Computed values

reaction chd* → cyclo[CH2CHCHCHCHCH]* + H* on Ir(111) precovered with 1.9 (EtCp) per nm², 1.61 nm² cell, chd: 1,3-cyclohexadiene by RPBE//rev-vdW-DF2 (remark: any barrier to entering the layer is left out) -> energy of the activated complex relative to the reactant in the gas phase 0.29 eV
the reaction NiCp(NO)* → Ni(cyclo[CCHCHCHCH])(NO)* + H* on Ni/Si-terminated NiSi(111) precovered with 2.6 N(CH3)2 per nm², 1.16 nm² cell by RPBE//rev-vdW-DF2 (remark: the layer rearranges into a higher form than its reference, and a lower one may exist; a lower path may have been missed) -> energy of the activated complex relative to the reactant in the gas phase 1.92 eV
CH3OH* → CH3O* + H* on Ru(10-15) at a p-cymene precoverage of 0.6 nm⁻², 1.69 nm² cell, cymene: p-cymene by RPBE//rev-vdW-DF2 (remark: the search may have missed a lower arrangement of the layer; any barrier to entering the layer is left out) -> energy of the activated complex relative to the reactant in the gas phase 0.47 eV
splitting of surface-bound (CH3)3CNH2 into surface-bound CH3C(CH2)(CH3)NH2 and one H adatom on Mo(110) with C6H5C2H5 preadsorbed at an areal density of 1.7 nm⁻², 1.75 nm² cell, PhEt: ethylbenzene by optB88-vdW//rev-vdW-DF2 (remark: the same calculation in rev-vdW-DF2 missed its lab check on clean surfaces' barriers; the layer rearranges into a higher form than its reference, and a lower one may exist; the search may have missed a lower arrangement of the layer; any barrier to entering the layer is left out) -> energy of the activated complex relative to the reactant in the gas phase -0.29 eV
RhCl(CO)2* → Rh(CO)2* + Cl* on Rh(111) precovered with 15.9 Zn/nm², 1.01 nm² surface supercell by rev-vdW-DF2 (remark: this method missed its lab check on clean surfaces' barriers) -> energy of the activated complex relative to the reactant in the gas phase -2.12 eV, ΔΔE_TS (covered − clean, each vs. gas phase) 1.22 eV
reaction Co(iPr-dad)2* → Co(iPr-dad)* + iPr-dad* on Co/Si-terminated CoSi(100) precovered with 3.8 I per nm², 1.56 nm² cell, iPr-dad: 1,4-diisopropyl-1,4-diazabutadiene by optB88-vdW//rev-vdW-DF2 (remark: the same calculation in rev-vdW-DF2 missed its lab check on clean surfaces' barriers; the barrier may be too high, as the path starts above the reactants' lowest state; the search may have missed a lower arrangement of the layer; a lower path may have been missed; any barrier to entering the layer is left out; DFT didn't follow the whole path) -> energy of the activated complex relative to the reactant in the gas phase -1.09 eV
dissociation of adsorbed TiBr4 into adsorbed TiBr3 and Br on the H-covered, Al-terminated Al3Ti(110) surface (17.1 H nm⁻²), 1.4 nm² surface supercell by rev-vdW-DF2 (remark: this method missed its lab check on clean surfaces' barriers; the layer rearranges into a higher form than its reference, and a lower one may exist; the search may have missed a lower arrangement of the layer; any barrier to entering the layer is left out) -> energy of the activated complex relative to the reactant in the gas phase -0.73 eV
reaction Cu(hfac)(cod)* → Cu(cod)* + hfac* on Al-terminated θ-CuAl2(001) precovered with 15.9 Al per nm², 1.83 nm² cell, cod: 1,5-cyclooctadiene, hfac: hexafluoroacetylacetonate by RPBE//rev-vdW-DF2 (remark: the saddle has no imaginary mode on a rigid slab) -> energy of the activated complex relative to the reactant in the gas phase -0.72 eV
the reaction NiCp(NO)* → Ni(cyclo[CCHCHCHCH])(NO)* + H* on Al/Ni-terminated NiAl(110) precovered with 4.3 C2H5 per nm², 0.94 nm² cell by RPBE//rev-vdW-DF2 (remark: the barrier may be too high, as the path starts above the reactants' lowest state; the layer rearranges into a higher form than its reference, and a lower one may exist) -> energy of the activated complex relative to the reactant in the gas phase 3.13 eV, ΔΔE_TS (covered − clean, each vs. gas phase) 1.83 eV
elementary reaction Ti(CH3)Cl3* → Ti(CH3)Cl2* + Cl* on the Si-terminated (111) surface of C54-phase TiSi2 at a preadsorbed H coverage of 17.6 nm⁻², 1.36 nm² surface supercell by rev-vdW-DF2 (remark: this method missed its lab check on clean surfaces' barriers; the layer has a lower arrangement that the search missed; the barrier may be far too high, as the path may not begin at the reactant's lowest pose; the saddle has no imaginary mode on a rigid slab; the surface itself rearranges; the search may have missed a lower arrangement of the layer; may include a further rebuilding of the surface) -> energy of the activated complex relative to the reactant in the gas phase 0.34 eV, ΔΔE_TS (covered − clean, each vs. gas phase) 0.66 eV
dissociation of adsorbed Si3H8 into adsorbed SiH3SiH2SiH2 and H on the F-covered, Si-terminated TaSi2(10-12) surface (15.7 F nm⁻²), 1.53 nm² surface supercell by r2SCAN+rVV10//rev-vdW-DF2 (remark: the same calculation in rev-vdW-DF2 missed its lab check on clean surfaces' barriers; the layer has a lower arrangement that the search missed; the surface itself rearranges; counts from the reactant's rearranged layer; the search may have missed a lower arrangement of the layer; may include a further rebuilding of the surface) -> energy of the activated complex relative to the reactant in the gas phase 0.39 eV
reaction W((CH3)3CN)2(N(CH3)2)2* → W((CH3)3CN)2(CH3NCH2)(N(CH3)2)* + H* on Si-terminated tetragonal WSi2(112) by r2SCAN+rVV10//rev-vdW-DF2 (remark: the same calculation in rev-vdW-DF2 missed its lab check) -> energy of the activated complex relative to the reactant in the gas phase -1.70 eV